Computed values

At the Boltzmann equation in the hybrid HSE06 level, stannite-type Cu2HgGeTe4 (temperature: 300) shows a phonon ⟨Γ/ω⟩ at room temperature (HSE06, BTE) of 2.48 % and a relative coherence contribution to the lattice thermal conductivity at room temperature (BTE, HSE06) of 2.83 %. According to Boltzmann equation in the hybrid HSE06, Ir1 Mn1 O4 (#109) (temperature: 300) has a phonon ⟨Γ/ω⟩ at room temperature (HSE06, BTE) of 0.49 %. At the Boltzmann equation in the hybrid HSE06 level, In1 Na1 Nb1 O12 P3 (#161) shows a phonon ⟨Γ/ω⟩ at room temperature (HSE06, BTE) of 20.82 %. According to Boltzmann equation in the hybrid HSE06, delafossite cuprous ferrite (#166) (temperature: 300) has a phonon ⟨Γ/ω⟩ at room temperature (HSE06, BTE) of 1.88 % and a relative coherence contribution to the lattice thermal conductivity at room temperature (BTE, HSE06) of 0.74 %. At the Boltzmann equation in the hybrid HSE06 level, CoTi2O5 (Cmcm) (temperature: 300) shows a phonon ⟨Γ/ω⟩ at room temperature (HSE06, BTE) of 3.33 % and a relative coherence contribution to the lattice thermal conductivity at room temperature (BTE, HSE06) of 8.66 %. At the Boltzmann equation in the hybrid HSE06+D3 level, Dy1 N1 O4 (#39) (remark: relaxed again to an a axis 12% shorter than its try's) shows a phonon ⟨Γ/ω⟩ at room temperature (HSE06, BTE) of 10.90 %. According to Boltzmann equation in the hybrid HSE06, Al1 Gd3 S7 Zn1 (#173) (temperature: 300) has a phonon ⟨Γ/ω⟩ at room temperature (HSE06, BTE) of 3.90 % and a relative coherence contribution to the lattice thermal conductivity at room temperature (BTE, HSE06) of 31.07 %. According to Boltzmann equation in the hybrid HSE06, Ba1 F6 Ni2 (#162) (temperature: 300) has a phonon ⟨Γ/ω⟩ at room temperature (HSE06, BTE) of 2.77 % and a relative coherence contribution to the lattice thermal conductivity at room temperature (BTE, HSE06) of 7.30 %.